First-principles data

- rhombohedral BaTiO3 (space group R3m), Bi on Ti's site: HSE06 (remark: spin-orbit coupling matters here, and is left out; the host's gap is unsure; this method missed its lab check) (+/−) thermodynamic transition level above the valence band edge 2.11 eV, (+/−) thermodynamic transition level below the conduction band edge 2.05 eV
- monoclinic HfO2 (space group P21/c), Tc on Hf's site, charge +1, spin 1, about C1 symmetry, nucleus: O with 1 Tc at 2.08 Å and 3 Hf at 2.19 to 2.29 Å, 2.08 Å from the atom with the most spin: DD-PBE0 on HSE06 geometries a_iso(¹⁷O) -2.00 MHz, A_dip(¹⁷O) (A∥ = A_iso + 2A_dip) 3.23 MHz, nuclear quadrupole coupling constant of ¹⁷O -3.89 MHz, atomic spin population (Voronoi partitioning) 0.051 electrons
- amorphous SiO2 with 4.1 OH per nm², band of the antisymmetric Si-O stretch of OH bonded to Si (mixed with the Si-O stretch of O bonded to Hf and Si; 2 modes per cell) at the reacting site before the step O-H* + (O)2Hf(NEtMe)2* → (O)3Hf(NEtMe)* + HNEtMe (earlier: Hf(NEtMe)4 binds at O-H and loses NEtMe as HNEtMe, then the grafted group loses NEtMe as HNEtMe to another O-H), 1.5 nm² cell: rev-vdW-DF2 (remark: not checked against measurements; one small patch, and a learned potential made the glass) absolute IR intensity A per cell (E-field perpendicular to the surface) 320 km/mol
- wurtzite AlN (space group P63mc), Mg on Al's site next to Y on Al's site, charge 0, spin 1/2, about Cs symmetry, nucleus: Mg with 4 N at 1.98 to 2.12 Å, part of the defect, 2.12 Å from the atom with the most spin: HSE06 ²⁵Mg quadrupolar coupling constant CQ 15.5 MHz, EFG asymmetry parameter η 0.29, atomic spin population (Voronoi partitioning) 0.001 electrons, spin-up minus spin-down s occupation in the atom's PAW sphere -0.002 electrons, d contribution to the site's PAW-sphere spin magnetisation 0.002 electrons
- surface step HfNBr2* + H* → HfNBr* + HBr* on the Hf/N-terminated (100) face of HfN: harmonic transition-state theory on rev-vdW-DF2 (remark: this method missed its lab check on barriers; freeing the products takes more than this barrier; a much lower path may exist; the path's real top is probably higher; only an estimate, as no saddle converged; a reactant or product has no intact minimum) log10 of the forward rate constant in s⁻¹ at 200 °C, per site at unit coverages -18.9, log10 of the forward rate constant in s⁻¹ at 300 °C, per site at unit coverages -13.1, log10 of the forward rate constant in s⁻¹ at 400 °C, per site at unit coverages -9.1
- a shorted capacitor of polar (Pca21) ZrO2 (111) between Ru(0001) electrodes, 6 cation planes thick, hcp Ru strained to fit the film, abrupt single-domain model, polarization counted from cubic fluorite, with 1/2 O added and 1/2 H added for each outermost cation at its top interface, polarized away from the top interface: RPBE on r2SCAN+rVV10 geometries (remark: not checked against measurements) top-interface CBO shift from the stoichiometric-interface value 0.30 eV
- C (space group Fd-3m, no. 227), substitutional titanium dopant, q = -1, spin S = 1/2: r2SCAN (remark: rough, as its electronic state depends on the k-points) Ti off-centering distance d_off 0.01 Å
- interstitial O in a non-crystalline In-Ga-Zn mixed oxide (In:Ga:Zn = 4:1:1 by moles of metal), charge 0, as a peroxide ion, with O bonded to Ga at 2.00 Å, In at 2.26 Å, Zn at 2.30 Å, and O bonded to Zn at 1.99 Å, Ga at 2.03 Å, In at 2.28 Å: r2SCAN (remark: a learned potential made the glass) d_O–O 1.523 Å, highest harmonic wavenumber of the defect with the host atoms frozen 819 cm^-1, mean atoms-in-molecules (AIM) charge of that oxygen -0.73 e
- (11-20) 4H-SiC with a nitrided SiO2 dielectric, C atom (bonded to 1 C at 1.58 Å and 3 Si at 1.91 to 1.93 Å; bonded to the added C; 2.1 Å into the 4H-SiC from the interface) at C on Si's site (charge 0; 0.9 Å into the 4H-SiC from the interface) in a stack: HSE06 ΔSCF (remark: atoms' shifts narrowly missed their lab check; one small model of the interface) change in the same atom's C 1s binding energy on introducing the defect 0.61 eV
- hydroxylated α-Al2O3(0001) surface with 15.3 bridging OH groups per nm², Al atom (bonded to 3 O, and to O of the surface) of intact adsorbed Al(OMe)3, areal coverage of 0.73 per square nanometer: PBEsol ΔSCF on r2SCAN+rVV10 geometries (remark: its lab check passed, but had no case like this) Al 2p3/2 relative binding energy (substrate line set to zero) 0.91 eV
- Si dangling bond (backed by three Si) with added NH2 near the Al2O3/Si(001) interface, interface 1 (Al2O3 on the upper Si(001) face), 0.9 Å into the Si: HSE06 (remark: one site in one model; the site was built around H, so may be tight; a lower structure may be missing; the passivant also bonds to other atoms; its depth differs with its charge; not checked against measurements) passivation reaction energy (negative if exothermic) exchanging atoms with N2 molecules and H2 molecules at a Fermi level at mid-gap of Si -2.21 eV, energy of the passivation reaction consuming NH3 and liberating 1/2 H2, for a Fermi level in the middle of the Si gap (negative values exothermic) -1.10 eV
- the reaction CH3OH* → CH2OH* + H* on Ir(111) precovered with 2.9 PF3 per nm², 1.03 nm² cell: RPBE//rev-vdW-DF2 (remark: not checked against measurements) ΔEr (each adsorbed species calculated separately) 0.01 eV